When Ca2MgPd2 (Immm, #71) ((001) plane strained biaxially by +1.6%) is calculated with r²SCAN, the volume is 23.0 Å^3/atom.